* In2AlSb3 (space group I4/mmm), +3% uniaxial strain along [110], other dimensions held: r2SCAN density of states within about 0.2 eV of the Fermi level 0.582 states/eV per atom, energy relative to the unstrained cell 7.095 meV/atom, uniaxial stress, positive in tension 2.796 GPa
* tetragonal Hf2Ge (space group I4/mcm), +3% uniaxial strain along [110]: r²SCAN+D3(BJ)+SOC density of states within about 0.2 eV of the Fermi level 0.375 states/eV per atom, uniaxial stress, positive in tension 6.287 GPa